According to r2SCAN+rVV10, an antiparallel bilayer of HfSe2 on GaSe sliding from AbbA BaC to AbbA CbA stacking (sites lettered from the bottom, anions in capitals, strained to a common lattice) (remark: not checked against measurements) has a sliding barrier (out of AbbA CbA stacking) of 20.42 meV per unit cell, a sliding barrier per area (out of AbbA CbA stacking) of 1.677 meV/Å² and a sliding barrier (out of AbbA BaC stacking) of 8.47 meV per unit cell. According to r2SCAN+rVV10, a bilayer of α-In2Se3 (fourfold side up) on α-In2Se3 (fourfold side down) sliding from AbBcA BaCcB to AbBcA CbAaC stacking (at +1% biaxial strain, sites lettered from the bottom, anions in capitals) (remark: not checked against measurements; a change to the β form may be easier than sliding) has a sliding barrier of 23.56 meV per unit cell and a sliding barrier per area of 1.644 meV/Å². At the optB86b-vdW level, an antiparallel bilayer of PtSe2 sliding from AbC AcB to AbC BaC stacking (under a vertical pressure of 4 GPa, sites lettered from the bottom, anions in capitals) (remark: not checked against measurements; sensitive to the choice of valence shells) shows a sliding barrier of 67.45 meV per unit cell, a sliding barrier per area of 5.659 meV/Å² and a peak interlayer shear stress of 1315 MPa. At the r2SCAN+rVV10 level, a bilayer of α-In2Se3-type Ga2S3 (fourfold side up) on α-In2Se3-type Ga2S3 (fourfold side down) sliding from AbBcA BaCcB to AbBcA CbAaC stacking (sites lettered from the bottom, anions in capitals) (remark: not checked against measurements; a change to the β form may be easier than sliding) shows a sliding barrier of 15.05 meV per unit cell and a sliding barrier per area of 1.347 meV/Å².